DFT results

Ag2SnTe3 (Cmc21) by HSE06 + spin-orbit coupling → undoped carriers of each sign (300 K) 1.4e+15 per cm³, undoped carriers of each sign (600 K) 2.2e+17 per cm³, undoped carriers of each sign (900 K) 2.4e+18 per cm³
CuAlGeTe4 (I-4) by HSE06 + spin-orbit coupling → undoped carriers of each sign (300 K) 1e+14 per cm³, undoped carriers of each sign (600 K) 9.2e+16 per cm³, undoped carriers of each sign (900 K) 1.3e+18 per cm³
Al2 In1 Sb3 (Cc, No. 9) by HSE06 + spin-orbit coupling → undoped carriers of each sign (900 K) 1.3e+16 per cm³
Ba2PdTiO6 (Fm-3m) by r²SCAN + spin-orbit coupling (remark: The undoped crystal's own electrons and holes change the coefficient by 10 μV/K or more up to 10¹⁹ per cm³ at 600 K and up to 10²⁰ at 900 K, and the second set's often at heavier doping and lower temperature too. Those values, of which some even have their sign reversed, hang on the gap, and on giving electrons and holes the same relaxation time. r2SCAN usually makes a gap too narrow. HSE06 gives these bands a gap of 2.05 eV) → undoped carriers of each sign (600 K) 2.5e+17 per cm³, undoped carriers of each sign (900 K) 6.2e+18 per cm³
antifluorite magnesium plumbide by r²SCAN + spin-orbit coupling (remark: The undoped crystal's own electrons and holes change the coefficient by 10 μV/K or more up to 10²⁰ per cm³ at 300 K, up to 10²⁰ at 600 K and up to 10²⁰ at 900 K, and the second set's often at heavier doping and lower temperature too. Those values, of which some even have their sign reversed, hang on the overlap, and on giving electrons and holes the same relaxation time. r2SCAN can close a real gap. HSE06 gives these bands no gap) → undoped carriers of each sign (300 K) 7.7e+19 per cm³, undoped carriers of each sign (600 K) 1.1e+20 per cm³, undoped carriers of each sign (900 K) 1.5e+20 per cm³
LiSr2Ge3 (Fmmm) by HSE06 + spin-orbit coupling → undoped carriers of each sign (300 K) 4.8e+20 per cm³, undoped carriers of each sign (600 K) 5.1e+20 per cm³, undoped carriers of each sign (900 K) 5.6e+20 per cm³
As1 In1 Pt5 (P4/mmm, No. 123) by r²SCAN + spin-orbit coupling (remark: The undoped crystal's own electrons and holes change the coefficient by 10 μV/K or more up to 10²⁰ per cm³ at 300 K, up to 10²¹ at 600 K and up to 10²¹ at 900 K, and the second set's often at heavier doping and lower temperature too. Those values, of which some even have their sign reversed, hang on the overlap, and on giving electrons and holes the same relaxation time. r2SCAN can close a real gap. HSE06 gives these bands no gap) → undoped carriers of each sign (300 K) 1.2e+21 per cm³, undoped carriers of each sign (600 K) 1.3e+21 per cm³, undoped carriers of each sign (900 K) 1.4e+21 per cm³
Y3In3HfSe8 (R-3m) by HSE06 + spin-orbit coupling → undoped carriers of each sign (300 K) 8.2e+13 per cm³, undoped carriers of each sign (600 K) 8e+16 per cm³, undoped carriers of each sign (900 K) 1e+18 per cm³
cubic rubidium hexaiodostannate by r²SCAN + spin-orbit coupling (remark: The undoped crystal's own electrons and holes change the coefficient by 10 μV/K or more up to 10¹⁹ per cm³ at 300 K, up to 10²⁰ at 600 K and up to 10²⁰ at 900 K, and the second set's often at heavier doping and lower temperature too. Those values, of which some even have their sign reversed, hang on the gap, and on giving electrons and holes the same relaxation time. r2SCAN usually makes a gap too narrow. HSE06 gives these bands a gap of 0.56 eV) → undoped carriers of each sign (300 K) 7.8e+17 per cm³, undoped carriers of each sign (600 K) 8.8e+18 per cm³, undoped carriers of each sign (900 K) 2.7e+19 per cm³
Ag2 Ga2 S1 Se3 (C2, No. 5) by r²SCAN + spin-orbit coupling (remark: The undoped crystal's own electrons and holes change the coefficient by 10 μV/K or more up to 10¹⁸ per cm³ at 900 K, and the second set's often at heavier doping and lower temperature too. Those values hang on the gap, and on giving electrons and holes the same relaxation time. r2SCAN usually makes a gap too narrow. HSE06 gives these bands a gap of 1.61 eV) → undoped carriers of each sign (600 K) 7.5e+14 per cm³, undoped carriers of each sign (900 K) 5.4e+16 per cm³
Ag1 Ba1 F1 Se1 (P4/nmm, No. 129) by r²SCAN + spin-orbit coupling → undoped carriers of each sign (900 K) 2e+15 per cm³
CdTe (P6422) by r²SCAN + spin-orbit coupling (remark: The undoped crystal's own electrons and holes change the coefficient by 10 μV/K or more up to 10¹⁹ per cm³ at 900 K, and the second set's often at heavier doping and lower temperature too. Those values hang on the gap, and on giving electrons and holes the same relaxation time. r2SCAN usually makes a gap too narrow. HSE06 gives these bands a gap of 0.81 eV) → undoped carriers of each sign (300 K) 4.2e+13 per cm³, undoped carriers of each sign (600 K) 3.5e+16 per cm³, undoped carriers of each sign (900 K) 4.4e+17 per cm³
CoAs2 (Pnnm) by HSE06 + spin-orbit coupling → undoped carriers of each sign (300 K) 8.9e+21 per cm³, undoped carriers of each sign (600 K) 8.9e+21 per cm³, undoped carriers of each sign (900 K) 9e+21 per cm³
Ag2 Cd1 O4 (I4_1/a, No. 88) by r²SCAN + spin-orbit coupling (remark: The undoped crystal's own electrons and holes change the coefficient by 10 μV/K or more up to 10¹⁹ per cm³ at 900 K, and the second set's often at heavier doping and lower temperature too. Those values, of which some even have their sign reversed, hang on the gap, and on giving electrons and holes the same relaxation time. r2SCAN usually makes a gap too narrow. HSE06 gives these bands a gap of 2.15 eV; The holes are so heavy that they may hop rather than move in bands, which the calculation assumes) → undoped carriers of each sign (600 K) 2.4e+16 per cm³, undoped carriers of each sign (900 K) 1.4e+18 per cm³
In1 Sb1 Se1 Sn1 (R3m, No. 160) by HSE06 + spin-orbit coupling → undoped carriers of each sign (300 K) 3.8e+19 per cm³, undoped carriers of each sign (600 K) 4.6e+19 per cm³, undoped carriers of each sign (900 K) 5.9e+19 per cm³
Al1 C3 Y3 (Pmma, No. 51) by HSE06 + spin-orbit coupling → undoped carriers of each sign (300 K) 3.2e+21 per cm³, undoped carriers of each sign (600 K) 3.2e+21 per cm³, undoped carriers of each sign (900 K) 3.3e+21 per cm³
Ag1 Ga1 Te4 Zn2 (I-42m, No. 121) by r²SCAN + spin-orbit coupling → undoped carriers of each sign (600 K) 3.8e+14 per cm³, undoped carriers of each sign (900 K) 2.6e+16 per cm³
4H-SnS2 (P63mc) by r²SCAN + spin-orbit coupling → undoped carriers of each sign (900 K) 1.8e+16 per cm³
Al1 In7 Sb8 (F-43m, No. 216) by r²SCAN + spin-orbit coupling (remark: The undoped crystal's own electrons and holes change the coefficient by 10 μV/K or more up to 10¹⁸ per cm³ at 300 K, up to 10¹⁹ at 600 K and up to 10¹⁹ at 900 K, and the second set's often at heavier doping and lower temperature too. Those values, of which some even have their sign reversed, hang on the gap, and on giving electrons and holes the same relaxation time. r2SCAN usually makes a gap too narrow. HSE06 gives these bands a gap of 0.38 eV) → undoped carriers of each sign (300 K) 5.6e+16 per cm³, undoped carriers of each sign (600 K) 6.2e+17 per cm³, undoped carriers of each sign (900 K) 2.4e+18 per cm³
vacancy-ordered double perovskite rubidium hexaiodoplatinate by r²SCAN + spin-orbit coupling (remark: The undoped crystal's own electrons and holes change the coefficient by 10 μV/K or more up to 10¹⁹ per cm³ at 600 K and up to 10²⁰ at 900 K, and the second set's often at heavier doping and lower temperature too. Those values, of which some even have their sign reversed, hang on the gap, and on giving electrons and holes the same relaxation time. r2SCAN usually makes a gap too narrow. HSE06 gives these bands a gap of 0.91 eV) → undoped carriers of each sign (300 K) 1.4e+16 per cm³, undoped carriers of each sign (600 K) 2.1e+18 per cm³, undoped carriers of each sign (900 K) 1.5e+19 per cm³
Cu2ZrSe2S (C2/m) by r²SCAN + spin-orbit coupling (remark: The undoped crystal's own electrons and holes change the coefficient by 10 μV/K or more up to 10¹⁸ per cm³ at 600 K and up to 10¹⁹ at 900 K, and the second set's often at heavier doping and lower temperature too. Those values, of which some even have their sign reversed, hang on the gap, and on giving electrons and holes the same relaxation time. r2SCAN usually makes a gap too narrow. HSE06 gives these bands a gap of 1.15 eV) → undoped carriers of each sign (300 K) 1.5e+14 per cm³, undoped carriers of each sign (600 K) 2.4e+17 per cm³, undoped carriers of each sign (900 K) 4e+18 per cm³
Cl8 Hg2 Pd1 Rb2 (C2/m, No. 12) by r²SCAN + spin-orbit coupling (remark: The holes are so heavy that they may hop rather than move in bands, which the calculation assumes) → undoped carriers of each sign (900 K) 1e+16 per cm³
Au7 I1 P10 (P-31m, No. 162) by r²SCAN + spin-orbit coupling (remark: The undoped crystal's own electrons and holes change the coefficient by 10 μV/K or more up to 10¹⁸ per cm³ at 600 K and up to 10¹⁹ at 900 K, and the second set's often at heavier doping and lower temperature too. Those values, of which some even have their sign reversed, hang on the gap, and on giving electrons and holes the same relaxation time. r2SCAN usually makes a gap too narrow. HSE06 gives these bands a gap of 0.83 eV) → undoped carriers of each sign (300 K) 5.2e+14 per cm³, undoped carriers of each sign (600 K) 3.6e+17 per cm³, undoped carriers of each sign (900 K) 4.1e+18 per cm³
AuGeP (C2) by HSE06 + spin-orbit coupling → undoped carriers of each sign (300 K) 1e+14 per cm³, undoped carriers of each sign (600 K) 1e+17 per cm³, undoped carriers of each sign (900 K) 1.7e+18 per cm³
cubic nickel diphosphide by r²SCAN + spin-orbit coupling (remark: The undoped crystal's own electrons and holes change the coefficient by 10 μV/K or more up to 10²⁰ per cm³ at 300 K, up to 10²⁰ at 600 K and up to 10²¹ at 900 K, and the second set's often at heavier doping and lower temperature too. Those values hang on the overlap, and on giving electrons and holes the same relaxation time. r2SCAN can close a real gap. HSE06 gives these bands no gap) → undoped carriers of each sign (300 K) 7.9e+19 per cm³, undoped carriers of each sign (600 K) 1.7e+20 per cm³, undoped carriers of each sign (900 K) 3e+20 per cm³
Ca2N2F (C2/c) by HSE06 + spin-orbit coupling → undoped carriers of each sign (300 K) 3.1e+21 per cm³, undoped carriers of each sign (600 K) 3.1e+21 per cm³, undoped carriers of each sign (900 K) 3.2e+21 per cm³
Ag2 S3 Si1 (Cmc2_1, No. 36) by r²SCAN + spin-orbit coupling → undoped carriers of each sign (900 K) 1.5e+15 per cm³
TiSb2 (I4/mcm) by HSE06 + spin-orbit coupling → undoped carriers of each sign (300 K) 4.2e+20 per cm³, undoped carriers of each sign (600 K) 4.9e+20 per cm³, undoped carriers of each sign (900 K) 6.2e+20 per cm³
ThSiS (I4/mmm) by HSE06 + spin-orbit coupling → undoped carriers of each sign (300 K) 3.6e+20 per cm³, undoped carriers of each sign (600 K) 4.1e+20 per cm³, undoped carriers of each sign (900 K) 5.1e+20 per cm³
Hg2CdS3 (Cmc21) by HSE06 + spin-orbit coupling → undoped carriers of each sign (600 K) 9.2e+14 per cm³, undoped carriers of each sign (900 K) 5e+16 per cm³
NaCl-type holmium bismuthide by hybrid DFT (HSE06) → undoped carriers of each sign (300 K) 4.2e+20 per cm³, undoped carriers of each sign (600 K) 4.3e+20 per cm³, undoped carriers of each sign (900 K) 4.5e+20 per cm³
MgIn2Se2S2 (R-3m) by r²SCAN + spin-orbit coupling → undoped carriers of each sign (900 K) 3.4e+15 per cm³